DFT results

An N atom (in Cl3H3N2W; bonded to H, N and W) of the adsorbed product of the step N-WCl4* + N2H4 → N-WCl3(NHNH2)* + HCl (earlier: WCl5 binds at N-H and loses Cl as HCl) on β-Si3N4(0001) with 6.0 NH2 and 6.0 NH per nm² (coverage 0.67 per nm²) was studied in r2SCAN ΔSCF on r2SCAN+rVV10 geometries (remark: its lab check passed, but had no case like this; the product may have lower forms), where its E_B(N 1s) (adsorbate-free surface E_vac = 0, calibrated to one experimental line) equals 402.33 eV, its N 1s binding energy shift relative to the substrate peak equals 1.91 eV, its initial-state component of the N 1s binding energy shift with respect to the substrate line equals 1.69 eV and its final-state (screening) contribution to the N 1s binding energy shift from the substrate line equals 0.22 eV.
Within r2SCAN ΔSCF on r2SCAN+rVV10 geometries, an N atom (in C4H12NSi; bonded to 2 C and Si, and to Hf of the surface) of the adsorbed product of the step O-H* + SiH2(NEt2)2 → O-SiH2(NEt2)* + HNEt2 on hydroxylated m-HfO2(-111) surface with terminal OH, bridging OH and H2O coverages of 2.3, 2.3 and 2.3 nm⁻² (coverage 0.76 × 10¹⁴ cm⁻²) (remark: its lab check passed, but had no case like this; the product may have lower forms) is found to have an E_B(N 1s) (adsorbate-free surface E_vac = 0, calibrated to one experimental line) of 403.52 eV.
Within HSE06 ΔSCF on r2SCAN+rVV10 geometries, an N atom (in a molecule with no bond to the surface; bonded to C and W; one of 2 alike) of intact adsorbed W(NtBu)2(NMe2)2 on SiO2(101) (α-cristobalite, OSiMe3: 2.4 nm⁻², OH: 2.4 nm⁻²) (coverage 0.61 × 10¹⁴ cm⁻²) (remark: its lab check passed, but had no case like this; one of several forms of this termination) is found to have an E_B(N 1s) (adsorbate-free surface E_vac = 0, calibrated to one experimental line) of 401.38 eV.
An N atom (in a molecule with no bond to the surface; bonded to 2 N; accepting an H bond from O) of intact adsorbed benzotriazole on Si(100)-(2×1), with one OH and one H on each dimer, and every OH on the same side of the row (coverage 0.85 per nm²) was studied in HSE06 ΔSCF on r2SCAN+rVV10 geometries (remark: its lab check passed, but had no case like this; the surface is metastable, as it has a lower form; less sure, as electrons probably drifted into a level that the hole pulls down), where its E_B(N 1s) (adsorbate-free surface E_vac = 0, calibrated to one experimental line) equals 405.99 eV.